| compound | space group | system | theory | remark | DOS within ~0.4 eV of E_F [states/eV per atom] |
|---|---|---|---|---|---|
| Co2Ni3CuAl6 intermetallic | Pmm2 | - | PBEsol | - | 0.432 |
| WN | P63mc | (10-10) surface, 10.1 Å film | PBEsol | - | 0.618 |
| Pd | Fm-3m | In substituting for Pd, 1 in 27 | PBE | doubtful | 1.426 |
| NbWSe2Te2 | P-6m2 | Sb_Te center, 12.5% Sb substitution | r²SCAN+rVV10 | - | 0.382 |